Crystal	Space group	Case	Theory	Result
ordered Hf0.5Zr0.5O2	Pc	under biaxial strain of -2.4% in the (001) plane	GGA-PBEsol	softest optical mode frequency at q = 0 (negative if unstable) 140.2 cm^-1
CoNi2B3	Cmcm	-	PET-OMat-S (machine-learned potential)	softest optical mode frequency at q = 0 (negative if unstable) 134.0 cm^-1
Y2CdS4 thiospinel	-	external pressure of 1.5 GPa	r2SCAN meta-GGA	softest optical mode frequency at q = 0 (negative if unstable) 57.65 cm^-1; mean electronic dielectric constant ε∞ 5.566; zero-frequency electronic refractive index (directional average) 2.359; birefringence Δn (ne − no) 0.000
SrTi2SnO6	Fm-3m	-	GGA-PBEsol	softest optical mode frequency at q = 0 (negative if unstable) -153.0 cm^-1
MgAl	R-3m	-1% uniaxial strain along [1-100]	GGA-PBEsol	softest optical mode frequency at q = 0 (negative if unstable) 151.8 cm^-1
Cs2RbYF6	Fm-3m	-	PET-MAD-S 1.6 (machine-learned potential)	softest optical mode frequency at q = 0 (negative if unstable) -71.98 cm^-1
RhAl2	P4/mmm	-	GGA-PBE	softest optical mode frequency at q = 0 (negative if unstable) 179.3 cm^-1
Ba2ZrTiO6	Fm-3m	-	DFT-LDA	softest optical mode frequency at q = 0 (negative if unstable) 124.0 cm^-1; mean electronic dielectric constant ε∞ 5.687; zero-frequency electronic refractive index (directional average) 2.385; birefringence Δn (ne − no) 0.000
KMgScN2	P-4m2	-	PET-OMAD-S+D3(BJ) (machine-learned potential)	softest optical mode frequency at q = 0 (negative if unstable) 52.27 cm^-1
Zr2CB	P4/mmm	-	MACE-MPA-0 (machine-learned potential)	softest optical mode frequency at q = 0 (negative if unstable) 165.6 cm^-1
Ti2N2FBr	-	freestanding sheet, biaxially strained in plane by +1%	GGA-PBEsol	softest optical mode frequency at q = 0 (negative if unstable) -160.0 cm^-1
CSi15	Amm2	-	PET-OMAD-S (machine-learned potential)	softest optical mode frequency at q = 0 (negative if unstable) 102.6 cm^-1
Pb3C2Ge	Imm2	-	MACE-MPA-0 (machine-learned potential)	softest optical mode frequency at q = 0 (negative if unstable) 48.55 cm^-1
hcp Zr	-	-	DFT-LDA	softest optical mode frequency at q = 0 (negative if unstable) 52.20 cm^-1
Pd2RuIrGe2	P-6m2	-	SevenNet-l3i5 (machine-learned potential)	softest optical mode frequency at q = 0 (negative if unstable) 38.11 cm^-1
cubic Cs3AlF6	-	+1% axial strain in the [110] direction	r2SCAN meta-GGA	softest optical mode frequency at q = 0 (negative if unstable) -38.11 cm^-1; mean electronic dielectric constant ε∞ 2.206; zero-frequency electronic refractive index (directional average) 1.485